First-principles data

r²SCAN predicts that polar orthorhombic ZrO2 (space group 29) with cation-site Sm at 6.25% and compensating O vacancies on 1.56% of the O sublattice (stress-free boundary conditions, one quasirandom Zr30Sm2O63 simulation cell, whole-cell polarization switching that swaps polar and spacer layers) (remark: not checked against measurements) has a switching barrier E_b of 32.6 meV per formula unit, an energy difference between the reversed and initial states at fixed dopant positions of 18.7 meV per formula unit and a half the switched polarization along c of 44.5 μC/cm2.
transition-state theory on optB88-vdW//r2SCAN+rVV10 gives the reaction O-H* + CoCp2 → O-Co(C5H5)* + CpH (CoCp2 = bis(cyclopentadienyl)cobalt) at a full inhibitor layer of acetic acid (bound by AcOH + OH* → C2H3O2* + H2O; 0.7 per nm²) on methylated a-SiO2 representing SiOCH, with surface densities of 2.8 nm⁻² for Si-CH3 and 1.4 nm⁻² for OH (in-plane cell area 1.45 nm², pressure of the gas 10 Pa) (remark: not checked against measurements; from a constrained structure, not a true saddle; one patch of a glass that a learned potential made; the slab may have a lower form; the true top may be higher; with estimated vibrations) an activation energy for reaction out of the adsorbed state from the Arrhenius equation at 250 °C of 1.55 eV, a log10 of the first-order rate constant for reaction of the adsorbed species, in s⁻¹, at 250 °C of -2.9, a lg(k_rev/s⁻¹), T = 250 °C of 7.1 and a log10 of the reactive sticking coefficient at 250 °C of -12.9.
r²SCAN gives Co at the (11-21)[1-100] symmetric tilt grain boundary in hcp Ru (solute in place of Ru, solute density per area 2.39 nm⁻²) (remark: the functionals differ on the solute's moment) a magnetic moment of the Co solute of 1.82 Bohr magnetons.
r²SCAN predicts that the B_i–P_Cu defect pair in Cu (space group Fm-3m) (supercell: 108 sites, separation: 1.86 Å, shared host neighbors: none, Cu neighbors of B: 5) (remark: not checked against measurements; the lone B has another site of nearly the same energy) has an E_b (positive if bound) of 0.435 eV.
CCSD(T)//ωB97X-D3(BJ) predicts that the gas-phase ion-pair formation e⁻ + InMe2(AsH3) → InMe2⁻ + AsH3⁺ + e⁻ (remark: not checked against measurements) has an E_th (thermochemical, 0 K) of 8.54 eV.
PBEsol on rescaled r2SCAN geometries gives a suspended (110)-oriented film, 1.81 nm in thickness, of MoSi2 (space group I4/mmm) (8 atomic planes, ordered array of 5.6 F adatoms per nm² on the upper surface, at 300 K, current flow in the [1-1-1] direction) (remark: not checked against measurements) a ballistic Landauer conductance per unit width at μ − E_F = -0.2 eV of 8.36 G₀/nm, a ballistic Landauer conductance per unit width at μ − E_F = -0.1 eV of 7.17 G₀/nm, a ballistic Landauer conductance per unit width at μ − E_F = +0.1 eV of 5.48 G₀/nm and a ballistic Landauer conductance per unit width at μ − E_F = +0.2 eV of 5.75 G₀/nm.
HSE06 (partly with r2SCAN force constants) + T-matrix and Boltzmann transport gives a Zn_C center in beta-SiC (charge state +1, 3 unpaired electrons, free-carrier scattering neglected, defect concentration 1 × 10²⁰ cm⁻³) (remark: the same calculation in r2SCAN missed its lab check on dopants that give free carriers; the defect's scattering is probably a little low; leaves out scattering by the defect's spin or reorientation; from a small supercell, whose images affect the defect strongly) an average inverse phonon lifetime due to defects at 2 THz of 0.69 ns⁻¹, an average inverse phonon lifetime due to defects at 3 THz of 11 ns⁻¹, an average inverse phonon lifetime due to defects at 4 THz of 620 ns⁻¹, an average inverse phonon lifetime due to defects at 6 THz of 53 ns⁻¹, an average inverse phonon lifetime due to defects at 8 THz of 120 ns⁻¹ and an average inverse phonon lifetime due to defects at 12 THz of 130 ns⁻¹.
rev-vdW-DF2 gives BF3 on the (211) surface of rhodium (remark: this method missed its lab check on binding energies) a harmonic free energy of adsorption at 10 Pa and 200 °C of 0.79 eV, a harmonic free energy of adsorption at 10 Pa and 300 °C of 0.99 eV and a harmonic free energy of adsorption at 10 Pa and 400 °C of 1.19 eV.
r²SCAN predicts that an O atom (bonded to 2 In, 1 Ga and 1 Zn; 2.91 Å from the defect) at an O vacancy (charge 0; the missing O was bonded to 3 In and 1 Ga; nearest metals In at 1.6 Å, In at 2.2 Å, In at 2.5 Å, Ga at 2.6 Å and Zn at 3.4 Å) in amorphous InGaZnO4 of low density (4.75 g/cm³) (remark: such values missed their lab check; a learned potential made the glass) has a C_Q(¹⁷O) of 1.00 MHz and a η (EFG) of 0.64.
LAK + Boltzmann transport with a constant mean free path predicts that L12 Pd3Pb (crystal structure from r2SCAN) (remark: not checked against measurements) has a Δρ_⊥/ρ_0 (orbital, averaged over three axes, Bλ = 100 T·nm) of 2.8 %, a Δρ_⊥/ρ_0 (orbital, averaged over three axes, Bλ = 1000 T·nm) of 110 %, an ordinary (orbital) longitudinal magnetoresistance averaged over three axes at a field–mean-free-path product of 100 T nm of 1.1 % and an ordinary (orbital) longitudinal magnetoresistance averaged over three axes at a field–mean-free-path product of 1000 T nm of 12 %.
transition-state theory on r2SCAN+rVV10 gives dicarbonyl(methylcyclopentadienyl)(nitrosyl)molybdenum adsorbed on a full inhibitor layer of acetylacetone (enol) (bound by Hacac + OH* → C5H7O2* + H2O; 3.6 per nm²) on a-Al2O3 (7.2 OH/nm²) (1.11 nm² supercell) (remark: not checked against measurements; one patch of a glass that a learned potential made; the slab has a lower form; with estimated vibrations) an Arrhenius E_des for intact molecular desorption at 250 °C of 0.52 eV, a log10 of the attempt frequency for molecular desorption in s⁻¹ at 250 °C of 17.9, a base-10 logarithm of the rate constant for desorption of the intact molecule in s⁻¹ at 150 °C of 11.6 and a base-10 logarithm of the rate constant for desorption of the intact molecule in s⁻¹ at 250 °C of 12.8.
optB88-vdW//rev-vdW-DF2 predicts that the reaction NHN* → NH* + N* on N-terminated ε-TaN(10-11) (remark: not checked against measurements) has a ΔE_r (each adsorbed species calculated separately) of -1.76 eV.
HSE06 predicts that interstitial Mn in wurtzite AlN (space group P63mc) (with the pure elements as reservoirs) (remark: a lower state may be missing; a hybrid suits this metal reservoir poorly; not checked against measurements) has a midgap formation energy of 5.75 eV, a thermodynamically stable charge state at E_F = E_VBM + E_g/2 of 1 e, a formation energy (charge +3, Fermi level at VBM) of -0.33 eV, a formation energy (charge +2, Fermi level at VBM) of 0.22 eV, a formation energy (charge +1, Fermi level at VBM) of 2.95 eV and a formation energy (charge 0, Fermi level at VBM) of 7.59 eV.
r2SCAN + Boltzmann transport with a constant relaxation time gives LaPd2In (space group P63/mmc) (r2SCAN structure) (remark: this method missed its lab check on Hall coefficients for a constant mean free path) an ordinary Hall coefficient R_0 at 295 K in a weak field parallel to a (negative for electron-like carriers) of -1.80 ×10⁻¹⁰ m³/C, a 295 K low-field ordinary Hall coefficient (B along c, electrons negative, holes positive) of -1.48 ×10⁻¹⁰ m³/C and an ordinary Hall effect (OHE) coefficient averaged over orientations at 295 K (weak field, negative for electrons) of -1.69 ×10⁻¹⁰ m³/C.
r²SCAN gives an O atom (bonded to 1 In, 1 Ga and 1 Zn; 3.33 Å from the defect) at interstitial H (charge +1; as a hydroxyl; nearest metals Ga at 2.4 Å, Zn at 2.6 Å, Zn at 2.7 Å, Zn at 2.8 Å and Ga at 3.2 Å) in amorphous InGaZnO_x (In/Ga/Zn molar ratio 1/3/6) (remark: such values missed their lab check; a learned potential made the glass) a C_Q(¹⁷O) of 3.66 MHz and a η (EFG) of 0.74.
rev-vdW-DF2 predicts that the decomposition step of surface-bound cyclic CH2CH2CH2CHCH to cyclic CH2CH2CHCHCH plus adsorbed H on Ir(111) (remark: not checked against measurements) has a ΔE_r (each adsorbed species calculated separately) of -0.23 eV.
r²SCAN predicts that an O atom (bonded to 2 In, 1 Ga and 1 Zn; 3.26 Å from the defect) at an O vacancy (charge 0; the missing O was bonded to 2 In and 1 Ga; nearest metals Ga at 1.5 Å, In at 1.8 Å, Zn at 3.2 Å, In at 3.3 Å and Zn at 3.4 Å) in amorphous In-Ga-Zn oxide (In:Ga:Zn = 5:1:6) (remark: not checked against measurements; a learned potential made the glass; includes a lasting rearrangement of the glass; with the core hole its sign may differ) has an initial-state O 1s binding energy relative to the average for oxygen in the defect-free film of 0.15 eV and an initial-state O 1s core-level binding energy shift relative to the same atom in the defect-free structure of -0.40 eV.
r²SCAN predicts that non-polar orthorhombic (Pbcn) Hf0.5Zr0.5O2 with Sn on 6.25% of the cation sites (stress-free, one quasi-random Hf15Zr15Sn2O64 cell) (remark: not checked against measurements) has an energy relative to the polar o-phase (Pca2_1) of 22.0 meV per formula unit.
r²SCAN gives an O atom (bonded to 4 In; 2.82 Å from the defect) at an O vacancy holding two H (charge 0; as two H on metals; the missing O was bonded to 4 In; nearest metals In at 2.0 Å, In at 2.2 Å, In at 2.3 Å, In at 2.6 Å and In at 3.7 Å) in amorphous In2O3 (remark: such values missed their lab check; a learned potential made the glass) a C_Q(¹⁷O) of 1.98 MHz and a η (EFG) of 0.75.
r2SCAN-D4//ωB97X-D3(BJ) gives the gas-phase dissociative ionization e⁻ + GaCl2(NHtBu) → GaCl(NHtBu) + Cl⁺ + 2 e⁻ (remark: not checked against measurements) an E_th (thermochemical, 0 K) of 17.29 eV.
r2SCAN+rVV10 predicts that the etch step (*Ge)2(*GeH)GeF + HF(g) + H2O(g) → (*Ge)(*GeH)GeF2 + *GeH + H2O(g) (HF breaking the Ge-Ge back bond, with H2O as the proton's relay) on dimerized Ge(100)-(2×1) with one terminal Ge-H bond per dimer atom (1.28 nm² surface cell) (remark: not checked against measurements) has a co-adsorption energy of the two reactant molecules (negative if bound) of -1.12 eV, an E(separated products) − E(separated reactants) of 0.00 eV, a relative energy of the adsorbed product state (separated reactants = 0) of -0.49 eV and a desorption energy of the gas-phase product of 0.49 eV.
B3LYP-D4/C-PCM with no outer waters predicts that Pt(C3H4N2)(H2O)3²⁺ (aq) (square planar, singlet, ligand bound by 1 ring N, protonated at ring N; ligand, in any protonation state: pyrazole) has a length of the bond between Pt and the ring N of the ligand of 1.989 angstrom, a d_min(Pt–OH2) of 2.043 angstrom and a Pt–H2O bond length (max) of 2.074 angstrom.
RPBE//r2SCAN+rVV10 gives the reaction SiH4(g) + H* → SiH3* + H2(g) (exchange with a surface group; the molecule's Si atom gives one of its own H atoms to the leaving group, and takes the surface's) at a surface Si atom on H-terminated Si(001)-(2×1) under −3.0% biaxial strain (2.22 nm² surface cell) (remark: not checked against measurements) a forward reaction barrier from the adsorbed state of 2.26 eV, a TS energy vs. separated reactants of 2.37 eV, a reverse activation barrier measured from the adsorbed final state of 2.28 eV and an energetic span of the reaction path, desorption included (largest rise from any state to a later one) of 2.37 eV.
HSE06 on r2SCAN geometries gives a Ga atom (bonded to 4 O at 1.82 to 1.86 Å) in am-Ga2O3 (defect-free, melt-quenched sample 4) (remark: such values missed their lab check; a learned potential made the glass) a ⁷¹Ga QCC (C_Q) of -6.9 MHz.